First-principles data

1. TlMg2OsO6 (R3): HSE06 theoretical electronic band gap 1.94 eV
2. TlCuF6 (Fm-3m): r2SCAN net magnetic moment μ 0.00 μ_B/atom
3. Ta3N4 (P21/m): r2SCAN mean atomic volume 10.3 Å³/atom
4. Ba2Sn (Fm-3m): r2SCAN net magnetic moment μ 0.00 μ_B/atom
5. TaNb2N5 (Cmcm): G0W0 with spin-orbit coupling theoretical electronic band gap 1.60 eV
6. MgTa (P4/nmm): r2SCAN crystal density 8.34 g/cm3, energy relative to the most stable decomposition products 28 meV per atom, cohesive energy (E_coh) 4.81 eV/atom, total DOS at the Fermi energy 0.79 per eV per atom
7. Cs2ZnSn (Cmcm), start: r²SCAN: GW (G0W0@r2SCAN) theoretical electronic band gap 1.30 eV
8. Sn3GeS4 (R3): r2SCAN+rVV10 net magnetic moment μ 0.00 μ_B/atom
9. LaAl4Si3 (C2/m): r2SCAN E_form -0.20 eV/atom
10. CuFeO(AsO4) (Pnma): r2SCAN modulus of rigidity (G) 47 GPa, elastic modulus 125 GPa
11. ZrMn2Be3 (P6/mmm): r2SCAN modulus of rigidity (G) 104 GPa, elastic modulus 236 GPa
12. InZrN (P3m1): r2SCAN theoretical electronic band gap 0.00 eV
13. YMn2Cm2O4NBr2 (P-4m2): r2SCAN highest magnetic moment on any atom 6.18 μB, magnetisation μ0M 0.00 T, min(E_non-FM) − EFM -177.8 meV per magnetic atom
14. Co3ZrO5 (Cm): r2SCAN+U mean atomic volume 11.1 Å³/atom
15. Co2B6O9F3(NO3) (R3): r2SCAN+U+rVV10 theoretical derivative of the energy gap with respect to ln V 0.51 eV, dE_g/dP -12.9 meV per GPa, theoretical hydrostatic deformation potential of the lowest direct gap (dE_g^dir/dlnV) -0.92 eV, increase in the magnetic moments when the cell volume grows by 1% 0.00 %
16. Li4CrNbW2O12 (P1): r2SCAN+U net magnetic moment μ 0.00 μ_B/atom